DFT results

DFT (r2SCAN) predicts that an O atom (neighbours Ga at 1.85 Å (which has 4 O), Ga at 1.89 Å (4 O), Zn at 1.93 Å (4 O); 3.27 Å from the defect) at an O vacancy (charge +2; the missing O was bonded to 2 In and 1 Zn; nearest metals In at 2.2 Å, Ga at 2.4 Å, Zn at 2.7 Å, Ga at 3.0 Å and In at 3.0 Å) in amorphous InGaZnO4 (remark: not checked against measurements; a learned potential made the glass; without the cell's charged background, about 0.2 eV higher per unit of positive charge; with the core hole its sign may differ) has an initial-state O 1s core-level binding energy shift relative to the O average in the defect-free film of -0.03 eV and an initial-state ΔBE(O 1s) vs. the same atom without the defect of -0.61 eV.